PW91 run on tetragonal Sc2Ni2Sn(100) surface (P4/mbm, tetragonal), film thickness 3.6 Å finished: work function Φ = 2.8 eV
rSCAN run on trigonal Li2ZnSi3(11-20) surface (P3m1, trigonal), film thickness 8.1 Å finished: work function Φ = 4.2 eV
PBEsol run on tetragonal CrCo2(100) surface (I4/mmm, tetragonal), film thickness 9.8 Å (remark: doubtful) finished: work function Φ = 4.5 eV
PBEsol run on alpha-Zr(0001) surface (P63/mmc, hexagonal), film thickness 7.7 Å finished: work function Φ = 4.3 eV [experiment: Zr (P63/mmc): work function = 4 eV (approximate mid-value of reported values)]
revPBE run on hexagonal HfWN2(11-20) surface (P-6m2, hexagonal), film thickness 7.3 Å finished: work function Φ = 3.7 eV
HSE06 run on SbVTe4, freestanding sheet (remark: doubtful: this k-mesh is coarse for a metal) finished: work function Φ = 5.1 eV
LDA run on orthorhombic Ta2TiC3(001) surface (Immm, orthorhombic), film thickness 9.3 Å finished: work function Φ = 4.4 eV
LDA run on NiSi, slab cut parallel to the (001) plane, approximately 11 Å thick finished: work function Φ = 4.4 eV
PBE run on monoclinic CoAgAs4(010) surface (P21/c, monoclinic), film thickness 12.0 Å finished: work function Φ = 4.7 eV
PW91 run on rhombohedral Si2CGe(11-20) surface (R3m, rhombohedral), film thickness 7.0 Å finished: work function Φ = 4.6 eV
MS2 run on monoclinic Ta3Ge4Si2(001) surface (C2, monoclinic), film thickness 6.7 Å finished: work function Φ = 4.4 eV
LDA run on tetragonal ordered Mg0.5Hg0.5S(110) surface (P4/mmm, tetragonal), film thickness 16.3 Å finished: work function Φ = 5.2 eV